crystal; case; functional; remark; bond dissociation energy at 0 K [eV]
the gas-phase dissociation GeCl3(OiPr) → GeCl3 + OiPr; -; ωB97M-V//ωB97X-D3(BJ); not checked against measurements; 3.68
gas-phase dissociation SnH2(OMe) → SnH(OMe) + H; -; PBE0-D3(BJ)//ωB97X-D3(BJ); not checked against measurements; 1.48
the gas-phase dissociation TiFCl2 → TiCl2 + F; -; PBE0-D3(BJ)//ωB97X-D3(BJ); not checked against measurements; 5.95
splitting of a free ZrF3(NH2) molecule into neutral ZrF2(NH2) and F fragments; -; CCSD(T)//ωB97X-D3(BJ); not checked against measurements; 6.69
splitting of a free B(SiCl3)Cl2 molecule into neutral B(SiCl3)Cl and Cl fragments; -; B2GP-PLYP-D3(BJ)//ωB97X-D3(BJ); not checked against measurements; 5.02
splitting of a free CuHCl molecule into neutral CuCl and H fragments; -; r²SCAN-D4//ωB97X-D3(BJ); "not checked against measurements; the double hybrid and the other functionals disagree"; 1.71
splitting of a free WO2Br2 molecule into neutral WO2Br and Br fragments; -; r²SCAN-D4//ωB97X-D3(BJ); not checked against measurements; 4.11
the gas-phase dissociation SiFBr3 → SiBr3 + F; -; r²SCAN-D4//ωB97X-D3(BJ); not checked against measurements; 6.22
gas-phase dissociation ZnMe(vinyl) → ZnMe + C2H3; -; CCSD(T)//ωB97X-D3(BJ); not checked against measurements; 3.60
splitting of a free Al(GeH3)Cl2 molecule into neutral Al(GeH3)Cl and Cl fragments; -; B2GP-PLYP-D3(BJ)//ωB97X-D3(BJ); not checked against measurements; 4.92
the gas-phase dissociation NSi2H6 → SiH3NSiH2 + H; parent molecule: disilylaminyl radical; r²SCAN-D4//ωB97X-D3(BJ); not checked against measurements; 1.86
gas-phase dissociation ScCl3(SMe2) → ScCl2(SMe2) + Cl; -; r²SCAN-D4//ωB97X-D3(BJ); not checked against measurements; 5.40
splitting of a free TeS2 molecule into neutral TeS and S fragments; -; PBE0-D3(BJ)//ωB97X-D3(BJ); not checked against measurements; 2.56
dissociation of gaseous GeCl3(OCH2CF3) into GeCl3 and OCH2CF3; -; PBE0-D3(BJ)//ωB97X-D3(BJ); not checked against measurements; 3.41
the gas-phase dissociation SiMe3(tBu) → SiMe2(tBu) + CH3; -; r²SCAN-D4//ωB97X-D3(BJ); not checked against measurements; 3.61
gas-phase dissociation AlMe(OAc) → AlMe + OAc; -; ωB97M-V//ωB97X-D3(BJ); not checked against measurements; 4.10